NaZnHBr2 (Pmmm), at 10 GPa / DFT (PBE) / directional harmonic mean hole mass ⟨1/mh*⟩⁻¹ 0.725 m_0
GeSi2O6 (C2, no. 5), +2.4% biaxial strain parallel to (001) / DFT (PBEsol) (remark: doubtful) / directional harmonic mean hole mass ⟨1/mh*⟩⁻¹ 3.323 m_0
GaSc2Y2N5 (R3m, no. 160), -3% (0001) biaxial strain, out-of-plane dimension fixed / DFT (PBEsol) (remark: doubtful: the gap is so narrow that the bands may be inverted) / directional harmonic mean hole mass ⟨1/mh*⟩⁻¹ 0.735 m_0
Mo2SSe2Te (P3m1), +1% biaxial strain in the (0001) plane / rev-vdW-DF2 / directional harmonic mean hole mass ⟨1/mh*⟩⁻¹ 0.957 m_0 / strain energy per atom 2.509 meV per atom / ⟨σ∥⟩ (tension positive) 2.024 GPa
ordered Al1.5Ga0.5O3 (Cm, no. 8), -4.5% (010) biaxial strain, out-of-plane dimension fixed / DFT-LDA (remark: doubtful) / directional harmonic mean hole mass ⟨1/mh*⟩⁻¹ 3.162 m_0
ordered Hf0.25Zr0.75O2 (P-4m2, no. 115), +3% biaxial strain parallel to (001) / DFT (PBE) (remark: doubtful) / directional harmonic mean hole mass ⟨1/mh*⟩⁻¹ 1.367 m_0
titanium(IV) oxide (TiO2) (Fm-3m, no. 225), same cell size and shape as ZrO2 / LDA (VWN) / directional harmonic mean hole mass ⟨1/mh*⟩⁻¹ 0.581 m_0 [experiment: unstrained TiO2 (anatase, I41/amd): hole mass 0.8 m_e (298 K)]
Cd2TeSe (Cm), -1.5% uniaxial strain along [010] / r2SCAN+D3(BJ) / directional harmonic mean hole mass ⟨1/mh*⟩⁻¹ 0.243 m_0
ScInO3 (P3m1, no. 156) / DFT (PBEsol) (remark: doubtful) / directional harmonic mean hole mass ⟨1/mh*⟩⁻¹ 1.290 m_0
cubic aluminium antimonide / revPBE+D3(BJ) / directional harmonic mean hole mass ⟨1/mh*⟩⁻¹ 0.173 m_0 [experiment: hole mass 0.4 m_e (mean value)]
AlB4N3As2 (Cm, no. 8) / r2SCAN+D3(BJ) / directional harmonic mean hole mass ⟨1/mh*⟩⁻¹ 0.478 m_0
SnSb2O6 (R3, no. 146), +1.5% axial strain in the [11-20] direction / PBE+D3(BJ) (remark: doubtful) / directional harmonic mean hole mass ⟨1/mh*⟩⁻¹ 2.389 m_0
InYAg2Te4 (I-4, no. 82) / DFT-LDA (remark: doubtful) / directional harmonic mean hole mass ⟨1/mh*⟩⁻¹ 0.624 m_0
NbTaAg2O6 (R3, no. 146), +2.4% biaxial strain parallel to (11-20) / DFT (PBEsol) (remark: doubtful) / directional harmonic mean hole mass ⟨1/mh*⟩⁻¹ 1.624 m_0
KSc2TaO6 (P4mm) / DFT (PBE) (remark: doubtful) / directional harmonic mean hole mass ⟨1/mh*⟩⁻¹ 1.854 m_0
Ge2HfZrO6 (I4mm, no. 107), external pressure of 6 GPa / DFT-LDA / directional harmonic mean hole mass ⟨1/mh*⟩⁻¹ 0.652 m_0